Crystal & Space group & System & observed & Theory & Calculated minimum direct band gap [eV] \\
\hline
ordered Ge1.5Sn1.5N4 & #166 & (11-20) in-plane biaxial strain of -1% & - & rSCAN & 0.976 \\
tetragonal ZrO2 & - & - & ZrO2 (tetragonal, P42/nmc): smallest direct gap 5.87 eV (film, nanostructure, 5 nm layers in Al2O3 nanolaminate, Al2O3 absorption subtracted, optical transmission and reflection) & GW (G0W0 from PBEsol) & 5.786 \\
BiAlO3 & R3m & +1.5% uniaxial strain along [11-20] & - & GGA-PBEsol & 2.868 \\
ordered AgTa0.5Nb0.5O3 & #146 & - & - & HSE06@PBE & 3.729 \\